We ran r²SCAN on a Ga atom (bonded to 5 O; 3.65 Å from the defect) at an O vacancy (charge +2; the missing O was bonded to 1 In, 2 Ga and 1 Zn; nearest metals Ga at 2.1 Å, In at 2.2 Å, Ga at 2.3 Å, Zn at 2.4 Å and Ga at 3.6 Å) in amorphous InGaZnO4 quenched at 270 K/ps (remark: not checked against measurements; a learned potential made the glass; without the cell's charged background, about 0.2 eV higher per unit of positive charge; with the core hole its sign may differ) and found that its initial-state Ga 1s binding-energy shift (relative to its element's mean in the defect-free film) is 0.31 eV and its initial-state Ga 1s binding-energy shift (relative to the same atom without the defect) is 0.22 eV.